| compound | system | functional | remark | vacuum-referenced highest occupied eigenvalue of the slab prior to the step [eV] | slab LUMO energy vs. vacuum before the reaction step [eV] |
|---|---|---|---|---|---|
| a-Si3N4 with 4.3 NH2/nm² and 4.3 NH/nm² | etch step (*N)2SiF2 + HF(g) → (*N)SiF3 + *NH (HF breaking the Si-N back bond; once the site has reacted with 1 HF; the site also has a dative bond to *NH), at the Si that starts bonded to F at 1.64, F at 1.68, N at 1.86, N at 1.96 and N at 1.97 Å, whose 1.86 Å bond breaks, 1.16 nm² cell | r²SCAN+rVV10 | one patch of a glass that a learned potential made; one site of one small amorphous model; the surface is metastable, as it has a lower form | -5.22 | -1.50 |